1. double perovskite La$_{2}$ZnTiO$_{6}$(010) surface, outermost layer O, subsurface O and La, from the bulk band edges: r2SCAN ionisation energy 6.09 eV
2. Sr$_{3}$Cu$_{3}$(PO$_{4}$)$_{4}$(10$\bar{1}$) surface [#15], outermost layer SrO, subsurface O, P, O, O, Cu, O, PO, O, O, SrCu, O, O, PO, O, Cu, O, O, P, O, SrO, SrO, O, P, O, O, Cu, O and O, from the bulk band edges: r2SCAN ionisation energy 4.63 eV
3. Ga$_{2}$CrMoO$_{6}$(001) surface [#15], outermost layer 3 O, subsurface Ga, from the bulk band edges: HSE06 ionisation energy 5.60 eV
4. trigonal Cs$_{3}$Bi$_{2}$Br$_{9}$(10$\bar{1}$1) surface, outermost layer a half-occupied layer of Br, subsurface CsBr, from the bulk band edges: HSE06 ionisation energy 6.56 eV
5. TlMoO$_{2}$(PO$_{4}$) [#70], (111)-oriented surface, outermost layer O, subsurface O and TlO, from the bulk band edges: r2SCAN ionisation energy 7.86 eV
6. C$_{2}$H$_{8}$Br$_{3}$CuNO(011) surface [#2], outermost layer 2 H, subsurface 2 H and C, from the bulk band edges: HSE06 ionisation energy 6.41 eV
7. Cu2SiTe3 [Cc], (010) surface, ending in half a plane of Cu2Te2 over CuSiTe2, from the bulk band edges: r2SCAN+rVV10 ionisation energy 4.55 eV
8. YNb$_{3}$S$_{6}$(10$\bar{1}$0) surface [#193], outermost layer NbS$_{2}$, subsurface YNbS$_{2}$, from the bulk band edges: r2SCAN ionisation energy 4.26 eV
9. SrSbAsO6 [P312], (10-10) surface, ending in 2 O over Sb, from the bulk band edges: r2SCAN ionisation energy 8.29 eV
10. C2H20CuLi2N6O22P6 [P-1], (10-1) surface, ending in O (out of HNO2) over O (out of HP2O3), H (out of HO), H, O (out of HO), H, HP2O2 (out of HP2O3), HNO (out of HNO2) and O, from the bulk band edges: r2SCAN+rVV10 ionisation energy 5.99 eV
11. CuNbO$_{3}$(100) surface [#14], outermost layer O, subsurface CuNbO, from the bulk band edges: HSE06 ionisation energy 6.08 eV
12. Y$_{2}$MgHfO$_{6}$(10$\bar{1}$) surface [#14], outermost layer 2 O, subsurface O, from the bulk band edges: HSE06 ionisation energy 6.99 eV
13. Ca$_{3}$SnS$_{4}$(110) surface [#123], outermost layer Ca$_{3}$SnS$_{4}$, subsurface Ca$_{3}$SnS$_{4}$, from the bulk band edges: r2SCAN ionisation energy 3.21 eV
14. Ca$_{2}$MgAl$_{2}$Si$_{3}$O$_{12}$(010) surface [#2], outermost layer 2 O, subsurface MgAlO$_{2}$, from the bulk band edges: HSE06 ionisation energy 8.46 eV
15. Na$_{2}$PdF$_{4}$(001) surface [#14], outermost layer F, subsurface Na, from the bulk band edges: HSE06 ionisation energy 6.42 eV
16. CaMoSiO$_{5}$(100) surface [#15], outermost layer O, subsurface O and CaMoSiO, from the bulk band edges: HSE06 ionisation energy 5.16 eV
17. alpha-Zr$_{2}$N$_{2}$S(01$\bar{1}$1) surface, outermost layer N, subsurface Zr, from the bulk band edges: HSE06 ionisation energy 5.46 eV
18. elpasolite Cs$_{2}$LiLuCl$_{6}$(100) surface, outermost layer a half-occupied layer of Cs$_{2}$Cl$_{2}$, subsurface LiLuCl$_{4}$, from the bulk band edges: r2SCAN+rVV10 ionisation energy 6.42 eV
19. barium erbium ruthenium oxide (Ba4ErRu3O12) [Cm, No. 8], (11-1) surface, top layer BaO, then BaO3, from the bulk band edges: r2SCAN (remark: 4f levels left out) ionisation energy 3.46 eV
20. marcasite LiO2 [Pnnm], (001) surface, ending in LiO2 over LiO2, from the bulk band edges: r2SCAN ionisation energy 4.71 eV
21. Cu6SnWSe8 [F-43m], (100) surface, ending in half a plane of Cu2Sn over 4 Se, from the bulk band edges: r2SCAN ionisation energy 5.11 eV
22. InSb$_{2}$S$_{4}$F(20$\bar{1}$) surface [#12], outermost layer 2 S, subsurface Sb, from the bulk band edges: r2SCAN+rVV10 ionisation energy 5.81 eV
23. MnSb2O6 [P-31m], (10-12) surface, ending in O over Sb, from the bulk band edges: r2SCAN+U ionisation energy 7.27 eV
24. Ca$_{3}$Cu$_{2}$O$_{5}$(110) surface [#71], outermost layer a half-occupied layer of O, subsurface Ca$_{3}$Cu$_{2}$O$_{3}$, from the bulk band edges: r2SCAN ionisation energy 4.86 eV